Calculated properties

Formula, System, Method, Remark, Lowest-energy charge state with the Fermi level at the Si₀.₅Ge₀.₅ valence band edge [e], Lowest-energy charge state with the Fermi level at the Si₀.₅Ge₀.₅ CBM [e]
N on Ge's site near the interface of pseudomorphic Si0.5Ge0.5 on Si(001), 3.1 Å into the Si0.5Ge0.5 from interface 1, TASK, one site in one model; shallow levels aren't counted, 0.00, -1
a Si vacancy near the interface of SiO2 on Si0.5Ge0.5(001) strained to Si, "4.9 Å into the Si0.5Ge0.5 from interface 1, at a site bonded to 2 Ge + 2 Si", r2SCAN, one site in one model; shallow levels aren't counted; a nearby site is lower; a lower state of another sort isn't counted, -1, -2